Computed values

compound	space group	method	remark	net magnetization [μB per atom]
hieratite (K2SiF6)	-	DFT-r2SCAN	-	0.00
Cu3 Ni1 O6	No. 12	r2SCAN+U	-	0.00
Sr4NiO5	C2/m	r2SCAN+U	-	0.00
Ge1 Mn7	No. 44	DFT-r2SCAN	-	0.00
N4 Si3	No. 121	r2SCAN+rVV10	-	0.00
ThFeCH	No. 131	DFT-r2SCAN	-	0.00
Be7 Pd8	No. 221	DFT-r2SCAN	-	0.00
Cu2 Pd3 Te4	No. 14	r2SCAN+rVV10	-	0.00
Al2 In1 O6 Ti1	No. 33	r2SCAN+U	the magnetic order is undecided	0.10
CsCl-type ScAl	-	DFT-r2SCAN	-	0.00
Cu3 Sb2	No. 62	DFT-PBEsol	-	0.00
Be3 Mg1 O4	No. 29	DFT-HSE06	-	0.00
Ag3 B2	No. 14	DFT-r2SCAN	-	0.00
H48 K16 Li1 Mn7 V8	No. 225	r2SCAN+rVV10	-	0.57
Ca2ZrCrC2N2	P63/mmc	DFT-r2SCAN	-	0.00
Au1 Co1 Cu1 Se3	No. 14	r2SCAN+rVV10	the magnetic order is undecided	0.14
R-Nb2O5	No. 12	DFT-r2SCAN	-	0.00
Cu2 O6 W1	No. 7	DFT-r2SCAN	-	0.00
Ti5Mn3C	P4/mmm	DFT-PBEsol	-	0.00
Te	No. 221	r2SCAN+rVV10	-	0.00
C1 In8	No. 14	DFT-r2SCAN	-	0.00
Gd2S3-type Y2O3	Pnma	DFT-r2SCAN	-	0.00
SrGa2O3S	R-3	r2SCANh	-	0.00
N2 Ta1 Zn1	No. 71	DFT-r2SCAN	-	0.00